Within r²SCAN, an O atom (bonded to 1 In and 2 Ga; 3.12 Å from the defect) at interstitial H (charge +1; as a hydroxyl; nearest metals Zn at 2.3 Å, Zn at 2.4 Å, Ga at 2.5 Å, Ga at 2.8 Å and In at 3.2 Å) in a-InGaZnO₄ cooled at a rate of 270 × 10¹² K/s (remark: not checked against measurements; a learned potential made the glass; without the cell's charged background, about 0.2 eV higher per unit of positive charge; with the core hole its sign may differ) is found to have an O 1s BE shift (initial state only) vs. mean O BE of the defect-free film of 0.48 eV and a change in the atom's initial-state O 1s binding energy on introducing the defect of 0.13 eV.